Relaxed structures from a DFT study of iPrOH adsorbed on GaN(0001), with NH2 on three in four of the top Ga atoms and NH3 on the rest

They can include metastable forms and reference structures, such as a clean host or a free molecule. Learned potentials proposed many of the starting structures, and made any amorphous part.

A slab (C3Ga48H44N60O), relaxed in r2SCAN+rVV10 with the first 57 atoms held:
156
Lattice="11.0056 0 0 -5.5028 9.5311 0 0 0 33" pbc="T T F"
H 1.828 0.011 5
H -0.904 1.588 5
H 1.828 3.165 5
H 7.331 3.188 5
H 4.598 4.766 5
H 7.33 6.342 5
H 1.827 6.365 5
H -0.904 7.942 5
H 1.828 9.52 5
N 7.339 0.003 6.02
N 4.586 1.588 5.954
N 10.085 1.588 6.02
N 1.836 3.18 6.02
N 7.339 3.174 6.02
N -0.917 4.766 5.954
N 4.582 4.766 6.02
N -3.667 6.357 6.02
N 1.836 6.351 6.02
N -0.921 7.942 6.02
N 4.586 7.943 5.954
N -3.667 9.528 6.02
Ga 3.708 0.068 6.603
Ga 0.917 1.588 6.64
Ga 6.341 1.589 6.604
Ga 3.708 3.109 6.603
Ga -1.795 3.245 6.604
Ga 0.839 4.766 6.603
Ga 6.42 4.766 6.64
Ga -1.795 6.286 6.603
Ga 3.708 6.422 6.603
Ga 0.917 7.943 6.64
Ga 6.342 7.943 6.603
Ga 3.708 9.463 6.604
N 3.668 0 8.56
N 9.171 0 8.56
N 0.917 1.589 8.56
N 6.42 1.589 8.56
N -1.834 3.177 8.56
N 3.668 3.177 8.56
N 0.917 4.766 8.56
N 6.42 4.766 8.56
N -1.834 6.354 8.56
N 3.668 6.354 8.56
N -4.586 7.943 8.56
N 0.917 7.943 8.56
Ga 1.834 0 9.198
Ga 7.337 0 9.198
Ga -0.917 1.589 9.198
Ga 4.586 1.589 9.198
Ga 1.834 3.177 9.198
Ga 7.337 3.177 9.198
Ga -0.917 4.766 9.198
Ga 4.586 4.766 9.198
Ga -3.668 6.354 9.198
Ga 1.834 6.354 9.198
Ga -0.917 7.943 9.198
Ga 4.586 7.943 9.198
N 1.837 0.003 11.144
N -0.911 1.588 11.137
N 4.586 1.587 11.147
N 1.83 3.172 11.136
N 7.337 3.182 11.139
N -0.92 4.766 11.147
N 4.593 4.765 11.136
N 1.831 6.36 11.136
N 7.335 6.353 11.145
N -0.916 7.94 11.144
N 4.589 7.944 11.144
N 1.829 9.529 11.138
Ga 9.168 0.005 11.777
Ga 0.917 1.587 11.804
Ga 6.426 1.592 11.784
Ga 3.664 3.183 11.775
Ga 9.171 3.169 11.785
Ga 0.922 4.766 11.776
Ga 6.422 4.765 11.805
Ga 3.666 6.349 11.773
Ga -1.839 6.357 11.794
Ga -4.579 7.946 11.79
Ga 0.915 7.943 11.802
Ga -1.833 9.526 11.794
N 9.162 0.005 13.715
N 0.919 1.585 13.743
N 6.428 1.598 13.73
N 3.66 3.188 13.711
N 9.173 3.161 13.727
N 0.924 4.768 13.713
N 6.423 4.765 13.746
N 3.664 6.348 13.711
N -1.843 6.353 13.748
N 0.914 7.944 13.74
N -4.581 7.953 13.742
N -1.824 9.525 13.747
Ga 4.587 1.604 14.29
Ga -0.91 4.755 14.289
Ga 4.574 7.942 14.277
Ga 1.845 0.012 14.408
Ga 7.326 0.002 14.38
Ga -0.91 1.575 14.399
Ga 1.83 3.181 14.391
Ga 7.344 3.186 14.407
Ga 4.583 4.766 14.386
Ga 1.836 6.355 14.388
Ga 7.322 6.355 14.405
Ga -0.907 7.931 14.417
N 1.989 0.16 16.308
N 10.102 1.41 16.315
N 4.576 1.763 16.269
N 1.716 3.202 16.303
N 7.47 3.254 16.322
N -0.854 4.657 16.279
N 4.605 4.677 16.298
N 1.895 6.438 16.302
N 7.119 6.398 16.309
N -0.856 7.714 16.312
N 4.51 7.913 16.273
N 1.806 9.53 16.306
H 4.604 2.78 16.502
H -0.006 4.111 16.536
H 3.628 7.447 16.549
H 8.208 0.373 16.608
H 3.717 1.352 16.645
H 1.824 2.226 16.59
H -1.719 4.191 16.597
H 5.407 5.24 16.593
H 0.986 6.824 16.577
H 5.311 7.369 16.613
H 1.857 8.546 16.572
H 4.541 8.891 16.601
H 5.376 1.299 16.693
H -0.055 1.831 16.681
H 9.367 1.991 16.711
H 7.397 2.316 16.71
H 2.526 3.657 16.713
H 6.655 3.727 16.702
H 3.812 5.173 16.692
H 1.881 5.506 16.706
H -0.777 5.607 16.653
H -3.62 7.287 16.715
H -1.751 7.425 16.687
H -2.812 9.079 16.707
H 1.136 0.058 16.846
H 7.596 5.663 16.82
H -0.514 8.469 16.898
H 6.402 0.209 17.866
O 5.781 0.292 18.631
H 1.802 7.565 18.905
H 8.465 0.304 19.143
H 0.18 7.347 19.574
C 1.141 7.839 19.733
C 0.959 9.349 19.792
C 7.787 0.544 19.968
H 7.632 1.624 19.98
H 5.802 0.067 20.63
H 1.58 7.458 20.658
H 8.278 0.252 20.899

A slab (C3Ga48H44N60O), relaxed in r2SCAN+rVV10 with the first 57 atoms held:
156
Lattice="11.0056 0 0 -5.5028 9.5311 0 0 0 33" pbc="T T F"
H 1.828 0.011 5
H -0.904 1.588 5
H 1.828 3.165 5
H 7.331 3.188 5
H 4.598 4.766 5
H 7.33 6.342 5
H 1.827 6.365 5
H -0.904 7.942 5
H 1.828 9.52 5
N 7.339 0.003 6.02
N 4.586 1.588 5.954
N 10.085 1.588 6.02
N 1.836 3.18 6.02
N 7.339 3.174 6.02
N -0.917 4.766 5.954
N 4.582 4.766 6.02
N -3.667 6.357 6.02
N 1.836 6.351 6.02
N -0.921 7.942 6.02
N 4.586 7.943 5.954
N -3.667 9.528 6.02
Ga 3.708 0.068 6.603
Ga 0.917 1.588 6.64
Ga 6.341 1.589 6.604
Ga 3.708 3.109 6.603
Ga -1.795 3.245 6.604
Ga 0.839 4.766 6.603
Ga 6.42 4.766 6.64
Ga -1.795 6.286 6.603
Ga 3.708 6.422 6.603
Ga 0.917 7.943 6.64
Ga 6.342 7.943 6.603
Ga 3.708 9.463 6.604
N 3.668 0 8.56
N 9.171 0 8.56
N 0.917 1.589 8.56
N 6.42 1.589 8.56
N -1.834 3.177 8.56
N 3.668 3.177 8.56
N 0.917 4.766 8.56
N 6.42 4.766 8.56
N -1.834 6.354 8.56
N 3.668 6.354 8.56
N -4.586 7.943 8.56
N 0.917 7.943 8.56
Ga 1.834 0 9.198
Ga 7.337 0 9.198
Ga -0.917 1.589 9.198
Ga 4.586 1.589 9.198
Ga 1.834 3.177 9.198
Ga 7.337 3.177 9.198
Ga -0.917 4.766 9.198
Ga 4.586 4.766 9.198
Ga -3.668 6.354 9.198
Ga 1.834 6.354 9.198
Ga -0.917 7.943 9.198
Ga 4.586 7.943 9.198
N 1.836 0.003 11.144
N -0.912 1.586 11.137
N 4.587 1.586 11.145
N 1.831 3.172 11.137
N 7.337 3.183 11.137
N -0.92 4.767 11.147
N 4.592 4.766 11.136
N 1.831 6.36 11.137
N 7.333 6.354 11.143
N -0.914 7.941 11.144
N 4.587 7.944 11.146
N 1.83 9.527 11.138
Ga 9.165 0.005 11.783
Ga 0.916 1.587 11.801
Ga 6.428 1.592 11.781
Ga 3.667 3.182 11.775
Ga 9.171 3.168 11.781
Ga 0.922 4.767 11.777
Ga 6.421 4.766 11.803
Ga 3.665 6.349 11.779
Ga -1.84 6.358 11.79
Ga -4.583 7.946 11.791
Ga 0.917 7.943 11.806
Ga -1.833 9.526 11.791
N 9.159 0.007 13.725
N 0.917 1.585 13.741
N 6.433 1.598 13.721
N 3.666 3.185 13.713
N 9.174 3.161 13.722
N 0.924 4.767 13.718
N 6.422 4.768 13.742
N 3.663 6.345 13.717
N -1.847 6.355 13.741
N 0.916 7.942 13.746
N -4.586 7.954 13.745
N -1.825 9.525 13.744
Ga 4.594 1.601 14.284
Ga -0.915 4.758 14.28
Ga 4.57 7.942 14.289
Ga 1.844 0.013 14.402
Ga 7.326 0.001 14.398
Ga -0.911 1.579 14.404
Ga 1.831 3.179 14.378
Ga 7.345 3.187 14.397
Ga 4.586 4.764 14.392
Ga 1.836 6.353 14.403
Ga 7.319 6.357 14.406
Ga -0.91 7.928 14.407
N 7.191 0.072 16.312
N 1.996 0.159 16.305
N 10.123 1.419 16.316
N 4.686 1.676 16.279
N 1.84 3.164 16.301
N 7.479 3.287 16.308
N -0.899 4.679 16.264
N 4.619 4.671 16.306
N 1.908 6.423 16.313
N 7.118 6.408 16.307
N -0.846 7.737 16.306
N 4.464 7.938 16.28
H 1.947 2.167 16.524
H 4.734 2.676 16.55
H 3.571 7.475 16.542
H 5.539 1.161 16.566
H 2.727 3.57 16.594
H -0.089 4.128 16.562
H -1.773 4.217 16.575
H 5.42 5.242 16.587
H 1.01 6.812 16.61
H 4.49 8.922 16.595
H 8.05 0.454 16.7
H 3.843 1.255 16.673
H -0.025 1.815 16.693
H 9.399 1.991 16.742
H 7.413 2.359 16.716
H 6.665 3.767 16.682
H 3.83 5.176 16.703
H 1.904 5.493 16.724
H -0.807 5.618 16.658
H -3.652 7.308 16.706
H 5.251 7.4 16.651
H -1.731 7.481 16.726
H 1.668 8.656 16.68
H -2.822 9.049 16.687
H 1.14 0.062 16.839
H 7.609 5.693 16.833
H -0.456 8.511 16.832
H 1.09 3.56 17.965
O 0.644 3.804 18.806
H 2.149 1.532 18.937
H 3.388 3.765 18.94
C 1.624 1.844 19.846
C 2.828 4.059 19.834
H 2.694 5.142 19.81
H 0.642 1.367 19.852
C 1.478 3.359 19.872
H 2.194 1.484 20.706
H 3.434 3.801 20.705
H 0.949 3.651 20.786

A slab (C3Ga48H44N60O), relaxed in r2SCAN+rVV10 with the first 57 atoms held:
156
Lattice="11.0056 0 0 -5.5028 9.5311 0 0 0 33" pbc="T T F"
H 1.828 0.011 5
H -0.904 1.588 5
H 1.828 3.165 5
H 7.331 3.188 5
H 4.598 4.766 5
H 7.33 6.342 5
H 1.827 6.365 5
H -0.904 7.942 5
H 1.828 9.52 5
N 7.339 0.003 6.02
N 4.586 1.588 5.954
N 10.085 1.588 6.02
N 1.836 3.18 6.02
N 7.339 3.174 6.02
N -0.917 4.766 5.954
N 4.582 4.766 6.02
N -3.667 6.357 6.02
N 1.836 6.351 6.02
N -0.921 7.942 6.02
N 4.586 7.943 5.954
N -3.667 9.528 6.02
Ga 3.708 0.068 6.603
Ga 0.917 1.588 6.64
Ga 6.341 1.589 6.604
Ga 3.708 3.109 6.603
Ga -1.795 3.245 6.604
Ga 0.839 4.766 6.603
Ga 6.42 4.766 6.64
Ga -1.795 6.286 6.603
Ga 3.708 6.422 6.603
Ga 0.917 7.943 6.64
Ga 6.342 7.943 6.603
Ga 3.708 9.463 6.604
N 3.668 0 8.56
N 9.171 0 8.56
N 0.917 1.589 8.56
N 6.42 1.589 8.56
N -1.834 3.177 8.56
N 3.668 3.177 8.56
N 0.917 4.766 8.56
N 6.42 4.766 8.56
N -1.834 6.354 8.56
N 3.668 6.354 8.56
N -4.586 7.943 8.56
N 0.917 7.943 8.56
Ga 1.834 0 9.198
Ga 7.337 0 9.198
Ga -0.917 1.589 9.198
Ga 4.586 1.589 9.198
Ga 1.834 3.177 9.198
Ga 7.337 3.177 9.198
Ga -0.917 4.766 9.198
Ga 4.586 4.766 9.198
Ga -3.668 6.354 9.198
Ga 1.834 6.354 9.198
Ga -0.917 7.943 9.198
Ga 4.586 7.943 9.198
N 1.835 0.003 11.144
N -0.913 1.587 11.139
N 4.586 1.587 11.146
N 1.831 3.172 11.136
N 7.337 3.183 11.138
N -0.919 4.767 11.146
N 4.593 4.765 11.137
N 1.833 6.362 11.136
N 7.333 6.354 11.144
N -0.915 7.941 11.143
N 4.587 7.945 11.146
N 1.829 9.528 11.138
Ga 9.164 0.004 11.782
Ga 0.917 1.588 11.803
Ga 6.427 1.592 11.781
Ga 3.665 3.183 11.776
Ga 9.17 3.17 11.782
Ga 0.925 4.768 11.773
Ga 6.422 4.766 11.806
Ga 3.667 6.349 11.777
Ga -1.84 6.357 11.791
Ga -4.582 7.947 11.793
Ga 0.916 7.944 11.804
Ga -1.834 9.525 11.791
N 9.155 0.006 13.724
N 0.917 1.588 13.743
N 6.431 1.598 13.723
N 3.664 3.186 13.715
N 9.174 3.164 13.726
N 0.931 4.769 13.709
N 6.425 4.765 13.747
N 3.667 6.346 13.715
N -1.846 6.352 13.742
N 0.913 7.944 13.744
N -4.584 7.954 13.745
N -1.827 9.524 13.744
Ga 4.591 1.601 14.282
Ga -0.906 4.759 14.276
Ga 4.572 7.942 14.288
Ga 1.843 0.014 14.404
Ga 7.322 0.001 14.399
Ga 10.094 1.576 14.398
Ga 1.833 3.181 14.388
Ga 7.349 3.186 14.4
Ga 4.587 4.764 14.395
Ga 1.839 6.356 14.391
Ga 7.322 6.355 14.413
Ga -0.913 7.927 14.409
N 7.179 0.075 16.315
N 1.978 0.176 16.308
N 10.081 1.433 16.312
N 4.61 1.682 16.276
N 1.734 3.205 16.303
N 7.403 3.204 16.332
N -0.798 4.688 16.255
N 4.629 4.666 16.307
N 1.906 6.439 16.303
N 7.104 6.438 16.302
N -0.86 7.729 16.31
N 4.455 7.939 16.278
H 4.657 2.683 16.546
H 0.057 4.144 16.498
H 3.559 7.478 16.533
H 5.439 1.161 16.602
H 3.739 1.27 16.625
H 1.828 2.228 16.59
H 7.233 2.245 16.634
H 6.562 3.697 16.631
H -1.63 4.24 16.643
H 5.419 5.256 16.587
H -0.72 5.636 16.632
H 1.005 6.832 16.586
H 5.24 7.397 16.649
H 4.482 8.921 16.596
H 8.052 0.424 16.703
H -0.104 1.895 16.694
H 9.31 1.991 16.672
H 2.562 3.645 16.697
H 3.83 5.146 16.712
H 1.891 5.506 16.705
H -3.723 7.369 16.657
H -1.746 7.44 16.708
H 1.623 8.659 16.679
H -2.878 9.041 16.715
H 1.104 0.117 16.819
H -0.513 8.518 16.843
H 7.602 5.793 16.907
H 8.002 3.953 18.107
O 8.277 4.709 18.659
H -0.308 3.482 18.889
H 9.405 2.285 19.092
C -1.1 3.137 19.56
H -0.638 5.845 19.775
C -2.083 4.258 19.851
H -0.635 2.784 20.483
C -1.406 5.471 20.456
H 8.158 3.888 20.55
H -2.133 6.266 20.625
H -0.936 5.219 21.407

A slab (C3Ga48H44N60O), relaxed in r2SCAN+rVV10 with the first 57 atoms held:
156
Lattice="11.0056 0 0 -5.5028 9.5311 0 0 0 33" pbc="T T F"
H 1.828 0.011 5
H -0.904 1.588 5
H 1.828 3.165 5
H 7.331 3.188 5
H 4.598 4.766 5
H 7.33 6.342 5
H 1.827 6.365 5
H -0.904 7.942 5
H 1.828 9.52 5
N 7.339 0.003 6.02
N 4.586 1.588 5.954
N 10.085 1.588 6.02
N 1.836 3.18 6.02
N 7.339 3.174 6.02
N -0.917 4.766 5.954
N 4.582 4.766 6.02
N -3.667 6.357 6.02
N 1.836 6.351 6.02
N -0.921 7.942 6.02
N 4.586 7.943 5.954
N -3.667 9.528 6.02
Ga 3.708 0.068 6.603
Ga 0.917 1.588 6.64
Ga 6.341 1.589 6.604
Ga 3.708 3.109 6.603
Ga -1.795 3.245 6.604
Ga 0.839 4.766 6.603
Ga 6.42 4.766 6.64
Ga -1.795 6.286 6.603
Ga 3.708 6.422 6.603
Ga 0.917 7.943 6.64
Ga 6.342 7.943 6.603
Ga 3.708 9.463 6.604
N 3.668 0 8.56
N 9.171 0 8.56
N 0.917 1.589 8.56
N 6.42 1.589 8.56
N -1.834 3.177 8.56
N 3.668 3.177 8.56
N 0.917 4.766 8.56
N 6.42 4.766 8.56
N -1.834 6.354 8.56
N 3.668 6.354 8.56
N -4.586 7.943 8.56
N 0.917 7.943 8.56
Ga 1.834 0 9.198
Ga 7.337 0 9.198
Ga -0.917 1.589 9.198
Ga 4.586 1.589 9.198
Ga 1.834 3.177 9.198
Ga 7.337 3.177 9.198
Ga -0.917 4.766 9.198
Ga 4.586 4.766 9.198
Ga -3.668 6.354 9.198
Ga 1.834 6.354 9.198
Ga -0.917 7.943 9.198
Ga 4.586 7.943 9.198
N 1.835 0.003 11.144
N -0.912 1.586 11.139
N 4.585 1.586 11.145
N 1.831 3.171 11.136
N 7.338 3.183 11.138
N -0.919 4.766 11.146
N 4.593 4.765 11.136
N 1.833 6.361 11.136
N 7.334 6.354 11.144
N -0.915 7.939 11.144
N 4.587 7.945 11.146
N 1.83 9.527 11.137
Ga 9.165 0.004 11.784
Ga 0.916 1.587 11.804
Ga 6.426 1.59 11.778
Ga 3.666 3.182 11.775
Ga 9.172 3.17 11.783
Ga 0.925 4.767 11.775
Ga 6.422 4.767 11.803
Ga 3.667 6.349 11.777
Ga -1.84 6.356 11.793
Ga -4.582 7.946 11.793
Ga 0.916 7.943 11.804
Ga -1.834 9.524 11.79
N 9.156 0.006 13.726
N 0.916 1.587 13.745
N 6.431 1.595 13.718
N 3.665 3.185 13.713
N 9.177 3.165 13.728
N 0.931 4.768 13.711
N 6.424 4.766 13.742
N -1.844 6.35 13.745
N 3.667 6.346 13.715
N 0.914 7.943 13.743
N -4.583 7.953 13.746
N -1.827 9.523 13.743
Ga 4.591 1.599 14.28
Ga -0.903 4.758 14.285
Ga 4.573 7.942 14.289
Ga 1.844 0.013 14.405
Ga 7.322 0 14.399
Ga 10.094 1.576 14.404
Ga 1.835 3.18 14.388
Ga 7.348 3.185 14.385
Ga 4.586 4.763 14.391
Ga 1.839 6.356 14.393
Ga 7.322 6.353 14.412
Ga -0.912 7.927 14.409
N 7.174 0.074 16.314
N 1.984 0.17 16.308
N 10.094 1.425 16.317
N 4.608 1.674 16.275
N 1.738 3.202 16.3
N 7.377 3.21 16.315
N -0.796 4.67 16.268
N 4.642 4.67 16.305
N 1.908 6.44 16.304
N 7.11 6.433 16.305
N -0.858 7.728 16.308
N 4.457 7.941 16.279
H 4.651 2.672 16.55
H 0.063 4.133 16.513
H 3.559 7.482 16.536
H 5.44 1.155 16.599
H 3.738 1.257 16.621
H 1.837 2.226 16.591
H 7.248 2.248 16.626
H 6.503 3.664 16.584
H -1.623 4.2 16.637
H 5.428 5.273 16.568
H 1.006 6.828 16.588
H 4.487 8.924 16.595
H 8.043 0.421 16.713
H -0.095 1.896 16.697
H 9.317 1.952 16.709
H 2.557 3.65 16.7
H 3.841 5.14 16.716
H 1.9 5.509 16.71
H -0.735 5.611 16.664
H -3.718 7.369 16.652
H -1.742 7.435 16.709
H 5.24 7.4 16.654
H 1.613 8.659 16.678
H -2.873 9.036 16.715
H 1.112 0.12 16.824
H -0.511 8.513 16.846
H 7.633 5.793 16.897
H 7.953 3.981 17.914
O 8.212 4.586 18.645
H 6.274 5.275 18.873
H 6.247 2.804 19.129
C 7.06 4.78 19.468
C 6.525 3.448 19.967
H -3.143 6.639 20.199
H 7.288 2.935 20.556
H 5.639 3.591 20.588
C 7.473 5.7 20.596
H -2.748 5.23 21.192
H 6.626 5.922 21.246
